With GGA-PBE, we obtain for a neutral Zn vacancy (site 2 of 4) in MgCdZn4O6 (P3m1) (36-atom cell) an average outward displacement of the defect's nearest neighbors of 0.359 angstrom and a maximum change in position of a host atom of 0.397 angstrom. Calculations on a neutral As-on-Al antisite (site 1 of 4) in Al4P3As (Cm) (48-atom cell) with r²SCAN yield an average outward displacement of the defect's nearest neighbors of 0.139 angstrom and a maximum change in position of a host atom of 0.176 angstrom. Calculations on a neutral vacant Ga site in AlGaO3 (R-3) (40-atom cell) with GGA-PBEsol yield an average outward displacement of the defect's nearest neighbors of 0.134 angstrom and a maximum change in position of a host atom of 0.185 angstrom. Calculations on a neutral vacant N site in ε-dititanium nitride (24-atom cell) with GGA-PBE yield an average outward displacement of the defect's nearest neighbors of 0.030 angstrom and a maximum change in position of a host atom of 0.064 angstrom. With r²SCAN, we obtain for a neutral Th-on-Al antisite in ThAl3 (P63/mmc) (24-atom cell) an average outward displacement of the defect's nearest neighbors of 0.066 angstrom and a maximum change in position of a host atom of 0.304 angstrom. Calculations on a neutral vacant Cu site in Cu4KS3 (P4/mmm) (32-atom cell) with GGA-PBEsol yield an average outward displacement of the defect's nearest neighbors of -0.067 angstrom and a maximum change in position of a host atom of 0.149 angstrom. Calculations on a neutral vacant Ta site in Co4NbTa (F-43m) (24-atom cell) with GGA-PBEsol yield an average outward displacement of the defect's nearest neighbors of -0.051 angstrom and a maximum change in position of a host atom of 0.314 angstrom. With GGA-PBEsol, we obtain for neutral Bi on the As site in InBiAsSb (R3m) (28-atom cell) an average outward displacement of the defect's nearest neighbors of 0.218 angstrom and a maximum change in position of a host atom of 0.278 angstrom. With GGA-PBE, we obtain for a neutral P vacancy in GaB3P4 (P-43m) (32-atom cell) an average outward displacement of the defect's nearest neighbors of -0.136 angstrom and a maximum change in position of a host atom of 1.053 angstrom. Calculations on a neutral Li vacancy (next to 4 Bi and 4 Li) in cubic Li3Bi (Fm-3m) (32-atom cell) with GGA-PBE yield an average outward displacement of the defect's nearest neighbors of -0.386 angstrom and a maximum change in position of a host atom of 0.797 angstrom. With rVV10, we obtain for a neutral vacant Co site in cobalt chloride (C2/m) (36-atom cell) an average outward displacement of the defect's nearest neighbors of 0.105 angstrom and a maximum change in position of a host atom of 0.180 angstrom. Calculations on a neutral W vacancy in WMoS2Te2 (P3m1) (24-atom cell) with PBE+D3(BJ) yield an average outward displacement of the defect's nearest neighbors of -0.030 angstrom and a maximum change in position of a host atom of 0.304 angstrom. With GGA-PBEsol, we obtain for a neutral vacant Al site in AlInMgO4 (R3m) (28-atom cell) an average outward displacement of the defect's nearest neighbors of 0.194 angstrom and a maximum change in position of a host atom of 0.392 angstrom. Calculations on neutral W on the Mo site in Mo2WSi6 (C222) (36-atom cell) with r²SCAN yield an average outward displacement of the defect's nearest neighbors of 0.003 angstrom and a maximum change in position of a host atom of 0.008 angstrom. With r2SCAN+rVV10, we obtain for a neutral Cl vacancy in rhombohedral CrCl3 (R-3) (32-atom cell) an average outward displacement of the defect's nearest neighbors of 0.136 angstrom and a maximum change in position of a host atom of 0.146 angstrom. With GGA-PBE, we obtain for a neutral As vacancy (site 2 of 2) in In4PAs2Sb (R3m) (32-atom cell) an average outward displacement of the defect's nearest neighbors of -0.221 angstrom and a maximum change in position of a host atom of 0.463 angstrom. Calculations on neutral Ga on the Al site (site 2 of 2) in Al3Ga2P5 (Imm2) (30-atom cell) with GGA-PBEsol yield an average outward displacement of the defect's nearest neighbors of -0.004 angstrom and a maximum change in position of a host atom of 0.005 angstrom. With GGA-PBE, we obtain for a neutral Mg-on-Zn antisite in MgZn3O4 (P-43m) (32-atom cell) an average outward displacement of the defect's nearest neighbors of -0.021 angstrom and a maximum change in position of a host atom of 0.024 angstrom. Calculations on a neutral vacant Si site (site 7 of 9) in SnSi9 (Cm) (30-atom cell) with r²SCAN (remark: doubtful: a label or description may not fit the structure that was computed) yield an average outward displacement of the defect's nearest neighbors of -0.564 angstrom and a maximum change in position of a host atom of 1.956 angstrom. Calculations on neutral Nb on the W site (site 1 of 2) in W2NbTaSe8 (Pmm2) (24-atom cell) with PBE+D3(BJ) yield an average outward displacement of the defect's nearest neighbors of 0.029 angstrom and a maximum change in position of a host atom of 0.029 angstrom. Calculations on a neutral vacant Cd site (next to 3 S and 1 Se) in ZnCdSSe (P3m1) (32-atom cell) with GGA-PBE yield an average outward displacement of the defect's nearest neighbors of -0.166 angstrom and a maximum change in position of a host atom of 0.230 angstrom. Calculations on a neutral vacant C site (site 1 of 3) in WZr4C5 (R-3m) (30-atom cell) with GGA-PBE yield an average outward displacement of the defect's nearest neighbors of 0.098 angstrom and a maximum change in position of a host atom of 0.108 angstrom. With GGA-PBEsol, we obtain for a neutral N vacancy in Nb2CN (P-3m1) (under +2% of biaxial strain in the (0001) plane, 36-atom cell) an average outward displacement of the defect's nearest neighbors of 0.028 angstrom and a maximum change in position of a host atom of 0.105 angstrom. With GGA-PBE, we obtain for a neutral vacant O site (next to 3 Al and 1 Zn) in Al4ZnMgO8 (F-43m) (28-atom cell) an average outward displacement of the defect's nearest neighbors of -0.090 angstrom and a maximum change in position of a host atom of 0.481 angstrom. Calculations on a neutral C-on-Si antisite (next to 4 Ge) in Si3CGe2 (I-4m2) (30-atom cell) with GGA-PBEsol yield an average outward displacement of the defect's nearest neighbors of -0.285 angstrom and a maximum change in position of a host atom of 0.285 angstrom. With r2SCAN+D3(BJ), we obtain for a neutral vacant O site (site 1 of 6) in alpha-Bi2SeO5 (32-atom cell) an average outward displacement of the defect's nearest neighbors of -0.338 angstrom and a maximum change in position of a host atom of 0.834 angstrom. With GGA-PBE, we obtain for a neutral vacant Nb site in Ruddlesden–Popper Nb2SrLi2O7 (Cmcm) (24-atom cell) an average outward displacement of the defect's nearest neighbors of 0.202 angstrom and a maximum change in position of a host atom of 0.475 angstrom. Calculations on a neutral vacant Te site (site 3 of 4) in Zn3STe2 (P3m1) (36-atom cell) with GGA-PBEsol yield an average outward displacement of the defect's nearest neighbors of -0.404 angstrom and a maximum change in position of a host atom of 0.688 angstrom. Calculations on a neutral Te-on-Sb antisite (3-fold site) in Bi2SbTe3 (P3m1) (36-atom cell) with PBE+D3(BJ) yield an average outward displacement of the defect's nearest neighbors of 0.119 angstrom and a maximum change in position of a host atom of 0.125 angstrom. With GGA-PBE, we obtain for a neutral vacant Ti site (site 2 of 3) in Ti3SrBa2O9 (P4mm) (30-atom cell) an average outward displacement of the defect's nearest neighbors of 0.128 angstrom and a maximum change in position of a host atom of 0.468 angstrom. With r²SCAN, we obtain for a neutral Al-on-Cu antisite in AgCuAl (Imm2) (27-atom cell) an average outward displacement of the defect's nearest neighbors of 0.023 angstrom and a maximum change in position of a host atom of 0.241 angstrom. Calculations on neutral S on the Mo site in MoTiS3Se (P3m1) (24-atom cell) with r2SCAN+D3(BJ) yield an average outward displacement of the defect's nearest neighbors of 0.085 angstrom and a maximum change in position of a host atom of 0.126 angstrom.